Mg2SnGeO6 in R3 by DFT (PBEsol) → hole mass (harmonic mean over directions) 2.048 m_e